Crystal & Space group & Method & Remark & Electron band mass [m_0] \\
\hline
Mg3Cd3SeSTe4 & Cm & PBEsol & - & 0.12 \\
V4O2HF7 & P1 & r2SCAN & doubtful: two programs disagree under PBEsol & 5.03 \\
Nb3SBr7 & P3m1 & rVV10 & doubtful & 2.02 \\
Al2SnSe & I-42d & r2SCAN-L & - & 0.10 \\
SiC3N4 & Pm & PBEsol & - & 0.75 \\
SrCaMo2O8 & I-4 & HSE06 & - & 2.35 \\
MgIn2S2Te2 & C2 & mBEEF & - & 0.25 \\
Al4Se4TeS & Pmm2 & r2SCAN & doubtful & 0.50 \\